compound; space group; case; theory; remark; surface energy per unit area [J/m^2]
hexagonal Ca3STe2(10-10) surface; P6_3/mmc; d_slab = 11.0 Å; PBEsol; doubtful: the cells may differ in a second way, such as a distortion that only some of them made, so their differences needn't come from the stated change; 1.0
rhombohedral hafnium zirconium molybdenum carbide HfZr2MoC4(11-20) surface; R3m; d_slab = 8.1 Å; HSE06; doubtful: it includes the strain energy of another functional's geometry; 3.2
tetragonal PtAu4Ag4 intermetallic; I4/mmm; (110) surface plane, d_slab = 12.1 Å; HSE06; doubtful: it includes the strain energy of another functional's geometry; 0.9
monoclinic silver vanadium titanium sulfide Ag2V2TiS6(010) surface; C2/m; d_slab = 9.9 Å; PET-MAD-S 1.6 (machine-learned potential); -; 0.4
orthorhombic HgZn3STe3(010) surface; Amm2; d_slab = 21.2 Å; mBEEF; doubtful: it includes the strain energy of another functional's geometry; 0.3
monoclinic In2SnBr2I2(010) surface; C2/m; d_slab = 10.8 Å; PBEsol; -; 0.2
orthorhombic Au2Al intermetallic; Pnma; (001) surface plane, d_slab = 13.3 Å; PET-OMat-S (machine-learned potential); -; 0.9
hexagonal CaCdPH(11-20) surface; P6_3mc; d_slab = 4.2 Å; r²SCAN+D3(BJ)-ATM; doubtful: it includes the strain energy of another functional's geometry; 0.8
ZrNiCuAl; F-43m; (110) surface, 8.6 Å film; PET-OMat-S (machine-learned potential); -; 1.7
Ti5Ta; P-62m; (10-10) surface, 8.7 Å film; r²SCAN; doubtful: it includes the strain energy of another functional's geometry; 2.0
tetragonal Ti5WRu4 intermetallic; P4/mmm; (101) surface plane, d_slab = 9.0 Å; optB88-vdW; doubtful: it includes the strain energy of another functional's geometry; 3.1
Cs2K2OsO4; C2/m; (010) surface, 6.4 Å film; HSE06; -; 0.3
orthorhombic HfSnS3Se(110) surface; Imm2; d_slab = 15.6 Å; PBEsol; -; 0.4
rhombohedral calcium zirconate(11-20) surface; R3c; d_slab = 11.3 Å; PBEsol; -; 1.3
hexagonal hafnium molybdenum nitride Hf5MoN6(10-10) surface; P-62m; d_slab = 4.6 Å; HSE06; doubtful: it includes the strain energy of another functional's geometry; 2.7
tetragonal La2IrRhB2N2(001) surface; P-4m2; d_slab = 22.5 Å; PET-OMAD-S (machine-learned potential); -; 0.7